Simulation summary

r2SCAN meta-GGA predicts that MgAs4 (P41212) has a largest shear thickness coupling k2 of 0.1 %, a largest clamped film e31f of 0.10 C/m² and a largest harvesting figure of 0.1 GPa.